Computed values

Ca<sub>3</sub>CuSn<sub>2</sub> in #123; r2SCAN meta-GGA; crystal density 4.494 g/cc; mean nearest-neighbour (NN) spacing 3.201 Å; length of lattice vector a 3.552 Å; c-axis length 12.33 Å; mean distance d<sub>avg</sub> of the 8 nearest atoms from the Cu site 3.070 Å
CsKLiSb in #160; HSE06 hybrid DFT; crystal density 2.919 g/cc; mean nearest-neighbour (NN) spacing 3.334 Å; length of lattice vector a 5.236 Å; mean distance d<sub>avg</sub> of the 3 nearest atoms from the Sb site 3.023 Å
PtAu in #123, m/n superlattice, m = 3, n = 3; r2SCAN meta-GGA; crystal density 19.87 g/cc; mean nearest-neighbour (NN) spacing 2.802 Å; length of lattice vector a 2.837 Å; c-axis length 12.22 Å; average distance between Au and its 12 nearest neighbours 2.890 Å; average distance between Pt and its 12 nearest neighbours 2.813 Å
Nb<sub>2</sub>CuAl in #139; r2SCAN meta-GGA; crystal density 7.300 g/cc; mean nearest-neighbour (NN) spacing 2.793 Å; length of lattice vector a 3.950 Å; c-axis length 8.059 Å; mean distance d<sub>avg</sub> of the 12 nearest atoms from the Nb site 2.812 Å
PbGe2SSeTe in I4mm, #107; r2SCAN meta-GGA; crystal density 6.261 g/cc; mean nearest-neighbour (NN) spacing 2.669 Å; length of lattice vector a 4.148 Å; c-axis length 18.22 Å; mean distance d<sub>avg</sub> of the 6 nearest atoms from the Ge site 2.963 Å
Sc3In4Si2 in P-62m; r2SCAN meta-GGA; crystal density 5.688 g/cc; mean nearest-neighbour (NN) spacing 2.769 Å; length of lattice vector a 7.364 Å; c-axis length 4.043 Å; mean first-shell distance at the In site 3.099 Å
ZnBr<sub>3</sub> in #5; GGA-PBEsol; crystal density 3.876 g/cc; mean nearest-neighbour (NN) spacing 2.425 Å; length of lattice vector a 11.72 Å; cell length b 5.827 Å; β (conventional cell) 122.3 degrees; mean distance d<sub>avg</sub> of the 4 nearest atoms from the Zn site 2.409 Å
Cd2Zn2SeTe3 in Cm; r2SCAN meta-GGA; crystal density 5.629 g/cc; mean nearest-neighbour (NN) spacing 2.620 Å; length of lattice vector a 14.63 Å; cell length b 4.378 Å; c-axis length 7.644 Å; β (conventional cell) 100.0 degrees
Cu<sub>2</sub>SnSb<sub>2</sub> in #166; r2SCAN meta-GGA; crystal density 7.686 g/cc; mean nearest-neighbour (NN) spacing 2.668 Å; length of lattice vector a 4.020 Å; c-axis length 22.66 Å; mean distance d<sub>avg</sub> of the 6 nearest atoms from the Cu site 2.685 Å
K2Al2Se3S in P1; r2SCAN meta-GGA; crystal density 2.505 g/cc; mean nearest-neighbour (NN) spacing 2.556 Å; length of lattice vector a 6.035 Å; cell length b 7.181 Å; c-axis length 7.207 Å; average distance between S and its 2 nearest neighbours 2.252 Å
Fr<sub>4</sub>SeS<sub>5</sub> in #8; r2SCAN meta-GGA; crystal density 5.019 g/cc; mean nearest-neighbour (NN) spacing 2.723 Å; length of lattice vector a 11.45 Å; cell length b 7.841 Å; c-axis length 8.337 Å; β (conventional cell) 90.68 degrees
Be<sub>2</sub>SnGeP<sub>4</sub> in #82; r2SCAN meta-GGA; crystal density 3.707 g/cc; mean nearest-neighbour (NN) spacing 2.240 Å; length of lattice vector a 5.296 Å; c-axis length 10.64 Å; mean distance d<sub>avg</sub> of the 4 nearest atoms from the Ge site 2.345 Å
ScNbO4 in C2/c; GGA-PBEsol; crystal density 5.160 g/cc; mean nearest-neighbour (NN) spacing 1.929 Å; length of lattice vector a 6.804 Å; cell length b 10.49 Å; c-axis length 4.935 Å; β (conventional cell) 132.5 degrees
AgIn2 in P4/nmm; r2SCAN meta-GGA; crystal density 8.198 g/cc; mean nearest-neighbour (NN) spacing 3.041 Å; length of lattice vector a 3.323 Å; c-axis length 12.38 Å; mean distance d<sub>avg</sub> of the 9 nearest atoms from the Ag site 2.958 Å
KBa<sub>2</sub>AsO<sub>5</sub> in #71; r2SCAN meta-GGA; crystal density 5.362 g/cc; mean nearest-neighbour (NN) spacing 2.160 Å; length of lattice vector a 3.978 Å; cell length b 6.278 Å; c-axis length 11.62 Å; mean distance d<sub>avg</sub> of the 6 nearest atoms from the As site 1.893 Å
hcp Sr in P63/mmc; r2SCAN meta-GGA; crystal density 2.549 g/cc; mean nearest-neighbour (NN) spacing 4.301 Å; length of lattice vector a 4.301 Å; c-axis length 7.128 Å; d<sub>min</sub>(Sr–any atom) 4.301 Å; vs experiment: density = 2.55 g/cm³ (hcp, 521 K, X-ray), a = 4.32, c = 7.06 Å (β, hcp)
CaPdIn<sub>5</sub> in #123; r2SCAN meta-GGA; crystal density 7.194 g/cc; mean nearest-neighbour (NN) spacing 2.927 Å; length of lattice vector a 4.721 Å; c-axis length 7.464 Å; mean distance d<sub>avg</sub> of the 8 nearest atoms from the Pd site 2.801 Å
Fe<sub>2</sub>NiRu<sub>5</sub> in #139; r2SCAN meta-GGA; crystal density 11.37 g/cc; mean nearest-neighbour (NN) spacing 2.535 Å; length of lattice vector a 3.669 Å; c-axis length 14.66 Å; mean distance d<sub>avg</sub> of the 12 nearest atoms from the Fe site 2.561 Å
Mg<sub>3</sub>GeC<sub>2</sub>N<sub>6</sub> in #12; r2SCAN meta-GGA; crystal density 2.990 g/cc; mean nearest-neighbour (NN) spacing 1.558 Å; length of lattice vector a 5.728 Å; cell length b 9.866 Å; c-axis length 5.174 Å; β (conventional cell) 105.5 degrees
RaSnO<sub>3</sub> in #221; r2SCAN meta-GGA; crystal density 8.926 g/cc; mean nearest-neighbour (NN) spacing 2.263 Å; length of lattice vector a 4.181 Å; mean distance d<sub>avg</sub> of the 6 nearest atoms from the Sn site 2.090 Å
HfZnBi in #139; r2SCAN meta-GGA; crystal density 11.20 g/cc; mean nearest-neighbour (NN) spacing 2.915 Å; length of lattice vector a 4.344 Å; c-axis length 14.24 Å; mean distance d<sub>avg</sub> of the 12 nearest atoms from the Hf site 3.037 Å
MgZr<sub>3</sub>Pt<sub>2</sub>CuAl<sub>2</sub> in #38; r2SCAN meta-GGA; crystal density 8.368 g/cc; mean nearest-neighbour (NN) spacing 2.657 Å; length of lattice vector a 3.560 Å; cell length b 12.46 Å; c-axis length 7.206 Å; mean distance d<sub>avg</sub> of the 9 nearest atoms from the Cu site 2.654 Å
In5P4Sb in Cm; HSE06 hybrid DFT; crystal density 4.980 g/cc; mean nearest-neighbour (NN) spacing 2.580 Å; length of lattice vector a 14.12 Å; cell length b 4.259 Å; c-axis length 10.44 Å; β (conventional cell) 119.5 degrees
TiFeO<sub>3</sub> in #38; r2SCAN meta-GGA; crystal density 4.310 g/cc; mean nearest-neighbour (NN) spacing 1.931 Å; length of lattice vector a 3.014 Å; cell length b 3.781 Å; c-axis length 10.26 Å; mean distance d<sub>avg</sub> of the 6 nearest atoms from the Ti site 1.980 Å; vs experiment: TiFeO3 (ilmenite, R-3): density = 4.7 g/cm³ (specific gravity)